DFT results

Q: What does r²SCAN give for an O atom (bonded to 4 Zn; 3.49 Å from the defect) at an O vacancy with one H 2.5 Å away (charge -1; as H on metal; the missing O was bonded to 1 Ga and 2 Zn; the metals nearest to the vacant site are Zn at 1.3 Å, Ga at 1.7 Å, Ga at 2.8 Å, Zn at 2.9 Å and Zn at 3.4 Å) in amorphous 1:3:6 indium-gallium-zinc oxide (remark: such values missed their lab check; a learned potential made the glass; metals trap two of the electrons, and in HSE06 such forms are almost never as stable as charge +1)?
A: The ¹⁷O quadrupole coupling constant (C_Q) is 0.80 MHz and the electric field gradient asymmetry parameter is 0.29.

Task: estimate the rev-vdW-DF2 result for the band of the rock of CH3 bonded to Si (the 3rd highest in wavenumber of 3 such; one mode per cell) at the reacting site before the step O-SiMe3* + [AlMe2(OiPr)]2 → O-Al2Me3(OiPr)2* + SiMe4 (earlier: SiMe3(NMe2) binds at O-H and loses NMe2 as HNMe2) on SiO2(101) (α-cristobalite, 4.9 single silanols/nm²) (cell covering 1.6 square nanometres) (remark: such values missed their lab check in r2SCAN+rVV10; less sure, as it couples to atoms that were held).
Answer: harmonic normal-mode frequency 659 cm⁻¹